First-principles data

We ran HSE06 on O8 Pb3 Sb2 (C2/m, No. 12) (-3% (001) biaxial strain) and found that its calculated smallest direct gap is 3.427 eV.
When In2 Sn7 (P-31m, No. 162) ((0001) in-plane biaxial strain of +1%, no out-of-plane cell relaxation) is calculated with TM, the density of states within about 0.2 eV of the Fermi level is 0.462 states/eV per atom.